Calculated properties

| crystal | space group | case | functional | result |
|---|---|---|---|---|
| ordered Mg0.5Zn0.5O | #31 | +1% (001) biaxial strain | rigid-ion Morse (force field) | energy relative to the unstrained cell 0.456 meV/atom; mean in-plane stress, positive in tension 0.575 GPa |
| TaMo | #65 | - | DFT-PBE | density of states within about 0.2 eV of the Fermi level 0.726 states/eV per atom; mean Fermi velocity 6.453 10⁵ m/s |